Computed values

Q: What does PBEsol give for BaPtTe (P63/mmc)?
A: The Hill shear modulus is 28.31 GPa, the aggregate Young's modulus Y (VRH) is 74.10 GPa, the elastic stiffness constant C11 is 129.1 GPa, the elastic stiffness constant C12 is 74.19 GPa, the elastic stiffness constant C13 is 35.36 GPa and the elastic stiffness constant C33 is 74.46 GPa.

Task: estimate the PBEsol result for MgS (F-43m).
Answer: Hill shear modulus 18.35 GPa, aggregate Young's modulus Y (VRH) 49.84 GPa, elastic stiffness constant C11 71.43 GPa, elastic stiffness constant C12 52.03 GPa, elastic stiffness constant C44 28.08 GPa and Poisson's ratio (Voigt–Reuss–Hill average) 0.358

Q: What does PBEsol give for CdHgMg2Se4 (Cm)?
A: The Hill shear modulus is 14.70 GPa, the aggregate Young's modulus Y (VRH) is 40.12 GPa, the frequency of the highest optical mode at Γ in the computed cell is 288.5 cm-1, the energy of mixing ΔE_mix (reference states: MgCdSe2 and MgHgSe2, both in space group Cm) is 0.490 meV per atom, the Poisson's ratio (Voigt–Reuss–Hill average) is 0.365 and the longitudinal sound speed in the polycrystalline material is 3.660 km/s.

Task: estimate the PET-OMat-S (machine-learned potential) result for InPt2SbSr (P21/m).
Answer: Hill shear modulus 12.47 GPa, aggregate Young's modulus Y (VRH) 35.59 GPa, Poisson's ratio (Voigt–Reuss–Hill average) 0.427, longitudinal sound speed in the polycrystalline material 3.136 km/s, aggregate shear-wave velocity VS 1.118 km/s and θD^el 131.5 K

Task: estimate the PBEsol result for Cd3SSe6Zn4 (Cm).
Answer: Hill shear modulus 22.30 GPa, aggregate Young's modulus Y (VRH) 59.52 GPa and Poisson's ratio (Voigt–Reuss–Hill average) 0.334

Task: estimate the PET-OMat-S (machine-learned potential) result for Hf3Mn2S8 (C2/m).
Answer: Hill shear modulus 23.29 GPa, aggregate Young's modulus Y (VRH) 61.39 GPa, frequency of the highest optical mode at Γ in the computed cell 360.5 cm-1, Poisson's ratio (Voigt–Reuss–Hill average) 0.318, longitudinal sound speed in the polycrystalline material 4.037 km/s and aggregate shear-wave velocity VS 2.085 km/s

Q: What does MACE-MPA-0 (machine-learned potential) give for Cu4O6PbSr (C2/m)?
A: The Hill shear modulus is 33.20 GPa, the aggregate Young's modulus Y (VRH) is 87.71 GPa, the frequency of the highest optical mode at Γ in the computed cell is 522.2 cm-1, the Poisson's ratio (Voigt–Reuss–Hill average) is 0.321, the longitudinal sound speed in the polycrystalline material is 4.426 km/s and the aggregate shear-wave velocity VS is 2.273 km/s.

Q: What does PET-MAD-S 1.6 (machine-learned potential) give for CaLa4Ag5 (P4/mmm)?
A: The Hill shear modulus is 10.35 GPa, the aggregate Young's modulus Y (VRH) is 28.93 GPa, the elastic stiffness constant C11 is 52.00 GPa, the elastic stiffness constant C12 is 44.39 GPa, the elastic stiffness constant C13 is 43.00 GPa and the elastic stiffness constant C33 is 60.45 GPa.